First-principles data

Calculations on geikielite (MgTiO₃) (space group R-3) with harmonic phonons in HSE06 (as a correction to r²SCAN's) yield a per-axis RMS thermal displacement of Ti atoms at 298 K from HSE06 of 0.061 angstrom and a HSE06 Ti-projected mean phonon frequency of 337 1/cm.
Calculations on PbTi₂O₆ (space group C2/m) with harmonic phonons in HSE06 (as a correction to r²SCAN's) yield a per-axis RMS thermal displacement of Ti atoms at 298 K from HSE06 of 0.066 angstrom and a HSE06 Ti-projected mean phonon frequency of 323 1/cm.